First-principles data

At the HSE06-D3(BJ)//r²SCAN+rVV10 level, the reaction PH3(g) + Cl* → PH2* + HCl(g) (exchange with a surface group; the two bonds swap partners) at a surface Ge atom next to Ge on Cl-terminated Si(001)-(2×1) (2.36 nm² simulation cell) (remark: not checked against measurements; includes a rearrangement after desorption) shows a max(E$_j$ − E$_i$) over all states i and later states j of the reaction path, including the desorbed state of 0.61 eV.